Computed values

## Cd3Zn3S2Se4 (P3m1)
r2SCAN results
average volume per atom: 24.5 Å^3/atom

## LaRuPtSi2 (P4/nmm)
r2SCAN results
average volume per atom: 17.9 Å^3/atom

## TiMo4Cu (F-43m)
r²SCAN-L results
formation energy from the elements: 0.40 eV/atom

## HoFe3Cu2 (P6/mmm)
PBEsol results
formation energy from the elements: 0.04 eV/atom

## AlFeNi2C (P4/mmm)
MS1 results
remark: doubtful: it includes the strain energy of another functional's geometry
formation energy from the elements: -0.15 eV/atom

## Mg6MnO8 (Fm-3m), +1% strain along [001], no Poisson relaxation
BEEF-vdW results
largest on-site spin moment: 2.821 μB
energy difference ΔE with respect to the unstrained lattice: 0.623 meV per atom
uniaxial stress (+ tensile, − compressive): 2.359 GPa

## UFe3B2 (P6/mmm)
PBEsol results
lowest q = 0 optical phonon frequency ν_opt (minus sign if imaginary): 24.82 cm⁻¹

## Zr4CoNi (I422)
EAM (force field) results
polycrystalline shear modulus in the Voigt-Reuss-Hill approximation: 36.55 GPa
Hill Young's modulus EH: 100.0 GPa
elastic tensor component C11: 153.0 GPa
elastic tensor component C12: 126.9 GPa
elastic tensor component C13: 102.5 GPa
elastic tensor component C33: 167.7 GPa